DFT results

Pt3SeS5 (R3)
functional: rVV10
minimum optical phonon frequency ω_min at the Γ point (imaginary modes negative): 108.5 cm⁻¹

Ti2HfNbRu4 (P4/mmm)
functional: PBEsol
minimum optical phonon frequency ω_min at the Γ point (imaginary modes negative): 121.1 cm⁻¹
phonon resistivity ρph perpendicular to c at T = 300 K: 14.96 micro-ohm cm
phonon-induced electrical resistivity in the c direction at 300 K: 15.19 micro-ohm cm
e-ph coupling constant: 0.329
electronic mean free path at T = 300 K: 14.28 nm

Al2In2PAsSb2 (Cm), -0.5% uniaxial strain along [100]
functional: HSE06
minimum optical phonon frequency ω_min at the Γ point (imaginary modes negative): 40.90 cm⁻¹

Tl3TeBr (C2/m), biaxially strained by +3% in the (100) plane, cell otherwise fixed
functional: r2SCAN
minimum optical phonon frequency ω_min at the Γ point (imaginary modes negative): 14.60 cm⁻¹

Ba2RuZnN (P4/mmm)
functional: PBEsol
minimum optical phonon frequency ω_min at the Γ point (imaginary modes negative): 10.49 cm⁻¹

KCuO (I4/mmm), +3% equibiaxial strain in (001)
functional: SevenNet-l3i5 (machine-learned potential)
minimum optical phonon frequency ω_min at the Γ point (imaginary modes negative): 58.47 cm⁻¹

BaCa2SeO6 (R-3), -1% equibiaxial strain in (0001)
functional: PET-OMat-S (machine-learned potential)
minimum optical phonon frequency ω_min at the Γ point (imaginary modes negative): 120.9 cm⁻¹

In4P3Sb (Amm2)
functional: PBEsol
minimum optical phonon frequency ω_min at the Γ point (imaginary modes negative): 32.61 cm⁻¹
directionally averaged lattice thermal conductivity κL at 300 K: 13.45 W/m·K
average lattice thermal conductivity of the isotopically pure crystal at 300 K: 13.50 W/m·K

Y2SbTe (R3m)
functional: PET-MAD-S 1.6 (machine-learned potential)
minimum optical phonon frequency ω_min at the Γ point (imaginary modes negative): 92.96 cm⁻¹

MnAu2 (Immm)
functional: HSE06
minimum optical phonon frequency ω_min at the Γ point (imaginary modes negative): 97.37 cm⁻¹

Y2CN2O2 (P-3m1), +6.75% shear, axes [11-20] and [1-100]
functional: r2SCAN
minimum optical phonon frequency ω_min at the Γ point (imaginary modes negative): 119.0 cm⁻¹
mean electronic dielectric constant ε∞: 3.807
orientationally averaged refractive index in the long-wavelength limit: 1.951

MgZn2Al2O6 (R3m)
functional: PBEsol
minimum optical phonon frequency ω_min at the Γ point (imaginary modes negative): 71.29 cm⁻¹
mean electronic dielectric constant ε∞: 3.663
orientationally averaged refractive index in the long-wavelength limit: 1.914
double refraction (ne − no): 0.013

Rb2InScS4 (P2/m), on the lattice of Rb2YScS4
functional: r2SCAN
minimum optical phonon frequency ω_min at the Γ point (imaginary modes negative): 60.37 cm⁻¹
mean electronic dielectric constant ε∞: 5.152
orientationally averaged refractive index in the long-wavelength limit: 2.270

Zr3NiO (Cmcm)
functional: HSE06
minimum optical phonon frequency ω_min at the Γ point (imaginary modes negative): 86.22 cm⁻¹

CsGaS2 (R-3m), lattice parameters set to CsScS2 values
functional: PBEsol
minimum optical phonon frequency ω_min at the Γ point (imaginary modes negative): 50.53 cm⁻¹
mean electronic dielectric constant ε∞: 6.711
orientationally averaged refractive index in the long-wavelength limit: 2.591

Zn3CdSSe2Te (P1), +1.6% [001] uniaxial strain
functional: PBEsol
minimum optical phonon frequency ω_min at the Γ point (imaginary modes negative): 56.87 cm⁻¹

Al6N2P3As (P3m1)
functional: r2SCAN
minimum optical phonon frequency ω_min at the Γ point (imaginary modes negative): 57.90 cm⁻¹

MgCdPbZnSe4 (I-4), +2% [110] uniaxial strain, lateral dimensions fixed
functional: PBEsol
minimum optical phonon frequency ω_min at the Γ point (imaginary modes negative): 41.79 cm⁻¹
mean electronic dielectric constant ε∞: 7.178
orientationally averaged refractive index in the long-wavelength limit: 2.679

chalcopyrite CuGaSe2 (I-42d), +1% biaxial strain in the (100) plane
functional: PET-OMat-S (machine-learned potential)
minimum optical phonon frequency ω_min at the Γ point (imaginary modes negative): 59.73 cm⁻¹

ZrTe (P-6m2), biaxially strained by +2.4% in the (10-10) plane, cell otherwise fixed
functional: r2SCAN
minimum optical phonon frequency ω_min at the Γ point (imaginary modes negative): 171.2 cm⁻¹

ZnGa4P4S (R3m), +1% equibiaxial strain in (11-20)
functional: PBEsol
minimum optical phonon frequency ω_min at the Γ point (imaginary modes negative): 54.72 cm⁻¹
mean electronic dielectric constant ε∞: 9.796
orientationally averaged refractive index in the long-wavelength limit: 3.130

Ta7Pt (I4/mmm)
functional: MACE-MPA-0 (machine-learned potential)
minimum optical phonon frequency ω_min at the Γ point (imaginary modes negative): 86.60 cm⁻¹

YAgSSe (Cmm2), +2.25% uniaxial strain along [010]
functional: r2SCAN+D3(BJ)-ATM
minimum optical phonon frequency ω_min at the Γ point (imaginary modes negative): 31.32 cm⁻¹

Au5In (P-6m2)
functional: PBEsol
minimum optical phonon frequency ω_min at the Γ point (imaginary modes negative): 25.89 cm⁻¹
phonon resistivity ρph perpendicular to c at T = 300 K: 7.102 micro-ohm cm
phonon-induced electrical resistivity in the c direction at 300 K: 6.001 micro-ohm cm
e-ph coupling constant: 0.317
electronic mean free path at T = 300 K: 16.70 nm